Simulation summary

La2Pd3CuAl4 in P-4m2 / PET-OMAD-S (machine-learned potential) / formation energy -0.7 eV per atom